## MgZnAl2As2Te2 (space group P-421m), (110) facet
DFT-r2SCAN results
surface formation energy: 0.55 J/m^2

## Sc2HfTaRu4 (space group R-3m), (01-12) facet
DFT-r2SCAN results
surface formation energy: 2.70 J/m^2

## Cs12Ag5BiAuTa5Te20Se4 (space group F222), (010) facet
DFT-r2SCAN results
surface formation energy: 0.10 J/m^2

## A15 Mo3Ge (space group Pm-3n), (210) surface
DFT-r2SCAN results
surface formation energy: 2.66 J/m^2

## Y5Rh4 (space group Pnma), (011) surface
DFT-r2SCAN results
surface formation energy: 1.29 J/m^2

## tetragonal STO, (211) facet
DFT-r2SCAN results
surface formation energy: 1.23 J/m^2

## AgCd2AlO4 (space group I-42m), (100) facet
DFT-r2SCAN results
surface formation energy: 1.08 J/m^2

## ZrIrSb (space group F-43m), (111) facet
r2SCAN+rVV10 results
remark: may be polar
surface formation energy: 2.02 J/m^2

## zinc-blende GeSi (space group F-43m), (211) surface
DFT-r2SCAN results
remark: may be polar
surface formation energy: 1.41 J/m^2

## Fe2Co (space group P-3m1), (01-11) surface
DFT-r2SCAN results
surface formation energy: 2.89 J/m^2

## CaLu2O4 (space group P4122), (001) facet
DFT-r2SCAN results
surface formation energy: 1.17 J/m^2

## GaHf2NTe2 (space group P-3m1), (01-12) surface
DFT-r2SCAN results
remark: perhaps lowered by a distortion
surface formation energy: 0.10 J/m^2

## Pt11Ge6 (space group Amm2), (111) facet
DFT-PBEsol results
surface formation energy: 1.33 J/m^2

## ramsdellite-type titanium dioxide, (100) facet
DFT-r2SCAN results
surface formation energy: 0.59 J/m^2
experiment: TiO2 (rutile, P42/mnm): mean surface energy = 2.2 J/m² (calorimetry)

## Zr8Sn15TcO47F (space group P1), (01-1) facet
DFT-r2SCAN results
surface formation energy: 1.19 J/m^2

## CdBeS2 (space group Pna21), (100) surface
r2SCAN+rVV10 results
surface formation energy: 0.62 J/m^2

## FeNi24Ga4Ge3 (space group Pm-3m), (111) facet
DFT-r2SCAN results
surface formation energy: 1.85 J/m^2

## Pt14CuGe (space group P-1), (201) surface
DFT-r2SCAN results
surface formation energy: 1.57 J/m^2

## CsZn4Ga3Al2Te3Se9 (space group P1), (101) facet
r2SCAN+rVV10 results
surface formation energy: 0.56 J/m^2

## Li4Ag11Al (space group I4/mmm), (110) facet
DFT-r2SCAN results
surface formation energy: 0.98 J/m^2

## Cs3SnTe3 (space group C2/c), (11-1) facet
DFT-r2SCAN results
remark: may be polar
surface formation energy: 0.22 J/m^2

## LiFe3Rh4 (space group Im-3m), (110) facet
DFT-r2SCAN results
surface formation energy: 2.13 J/m^2

## HfReSi (space group P-62m), (20-21) facet
DFT-r2SCAN results
surface formation energy: 2.88 J/m^2

## Cd3Si2I6F8 (space group P-3), (2-1-12) facet
DFT-r2SCAN results
surface formation energy: 0.07 J/m^2